dried amorphous SiO2 surface with strained, exposed Si and a free OH density of 1.4 nm⁻², Al atom (in C2H6Al; bonded to 2 C, and to 2 O of the surface) of reacted AlMe3 (split into C2H6Al (on O) and CH3 (on Si)), areal coverage of 0.69 per square nanometer; PBEsol ΔSCF on r2SCAN+rVV10 geometries (remark: its lab check passed, but had no case like this; one small patch, and a learned potential made the glass; the surface is metastable, as it has a lower form; its calibration, in a metal, may not carry over; other products may be lower); core-level Al 2p3/2 binding energy (from the vacuum level of the adsorbate-free surface, calibrated to one measured line) 78.93 eV
Hf3Cu4Si4 (Immm), relaxed using the r2SCAN functional, a the shortest axis and c the longest; LAK + Boltzmann transport with a constant mean free path (remark: the same calculation in r2SCAN missed its lab check); ordinary weak-field Hall coefficient at 295 K (negative if electron-like) (field along a) -0.995 ×10⁻¹⁰ m³/C; ordinary weak-field Hall coefficient at 295 K (negative if electron-like) (field along b) 2.79 ×10⁻¹⁰ m³/C; ordinary weak-field Hall coefficient at 295 K (negative if electron-like) (field along c) 5.49 ×10⁻¹⁰ m³/C; ordinary weak-field Hall coefficient at 295 K (negative if electron-like) (averaged over directions) 2.43 ×10⁻¹⁰ m³/C
4H-SiC (P63mc), Cl on C's site next to interstitial H, 4H polytype, charge -1, C1 but nearly Cs symmetry, local vibrational mode: the 3rd highest of 3; DFT (r2SCAN); isotope shift of the harmonic wavenumber (D in place of the defect's H) -365.6 cm-1; harmonic H/D wavenumber ratio (D in place of the defect's H) 1.349
Cu(110) with one Cu atom 3.7 Å below the surface replaced by Mg; BEEF-vdW on rescaled rev-vdW-DF2 geometries (remark: the same calculation in rev-vdW-DF2 missed its lab check on pure metals); substitution energy (Mg taken from solid Mg, Cu returned to solid Cu) -0.12 eV
an isolated pair of neutral O and Bi atoms, lowest electronic state found, classical scattering by the repulsive part of the potential, by centre-of-mass energy; scalar-relativistic CCSD(T) (remark: not checked against measurements); momentum-transfer cross section (at 100 eV) 3.43 Å²; momentum-transfer cross section (at 300 eV) 2.07 Å²; momentum-transfer cross section (at 1000 eV) 1.05 Å²
gaseous SiHCl2I, name: dichloroiodosilane; ωB97M-V//ωB97X-D3(BJ); I 5p share of the orbital emptied by vertical ionization 90 %; Cl 3p share of the orbital emptied by vertical ionization 8 %; root-mean-square radius of the orbital emptied by vertical ionization 1.7 Å
reaction cyclo[CH2CH2CH2CH2CHCH]* → cyclo[CH2CH2CH2CHCHCH]* + H* on Al-terminated RuAl(100); r2SCAN+rVV10//rev-vdW-DF2 (remark: not checked against measurements); reaction energy (each species adsorbed separately) -0.05 eV
initially unpassivated iridium (100) surface with hydrogen adsorbed to an areal density of 20.4 atoms/nm², removal of one surface atom as Ir(g), 1.18 nm² supercell; r2SCAN+rVV10 (remark: not checked against measurements; an upper bound); removal energy (at the easiest site found, with any ligands taken from the surface) 8.84 eV
Ge (germanium), oxygen substitutional, net charge -2, off-centre O in the optimised geometry, akin to an interstitial with an adjacent vacancy; DFT (PBEsol) (remark: rough, as its electronic state depends on the k-points; the host's gap nearly or wholly closes in this functional; rough, as it relaxed to another structure than r2SCAN's; that move may be an artifact of one k-point; rough, as its distortion may be an artifact of one k-point); on-site force constant of O (softest direction) 2.0 eV/Å²; on-site force constant of O (intermediate direction) 4.8 eV/Å²; on-site force constant of O (stiffest direction) 20.4 eV/Å²
Ru(0001) slab with H adatoms in threefold fcc sites at full monolayer coverage, C atom (in C6H12; bonded to H and 2 C, and to Ru of the surface; C-C 1.49 to 1.53 Å, C-surface Ru 2.17 Å) of reacted 3-hexyne (turned into C6H11 (with H from the slab, on H and Ru)), areal coverage of 0.99 per square nanometer; r2SCAN+rVV10 (remark: other products may be lower); bond length C-H 1.10 Å; height above the adsorbate-free surface's top heavy atom 2.1 Å
Cu2O(100) with 5.6 bridging OH per nm² (a model of copper's native oxide), reaction Ru(tmm)(CO)3 → Ru(tmm)(CO)2* + CO (Ru(tmm)(CO)3 = tricarbonyl(trimethylenemethane)ruthenium) at a full inhibitor layer of bis(dimethylamino)dimethylsilane (bound by SiMe2(NMe2)2 + H* → SiC4H12N* + C2H7N; 1.4 per nm²), less one molecule per cell,, 1.43 nm² cell; rev-vdW-DF2//r2SCAN+rVV10 (remark: not checked against measurements; an unconfirmed saddle); transition-state energy (relative to the separated reactants) 0.75 eV; activation barrier (from the adsorbed state) 1.32 eV; shift of the transition-state energy by the inhibitor (inhibited less uninhibited surface, each at its best site) -0.17 eV
rutile TiO2, (001) film clamped to the lattice of SnO2, space group I-4, the ideal rutile cell's axes a ≤ b; r2SCAN+rVV10 (remark: not checked against measurements); lattice constant a 4.747 Å; lattice constant b 4.747 Å; lattice constant c 2.903 Å; volume per formula unit 32.71 Å³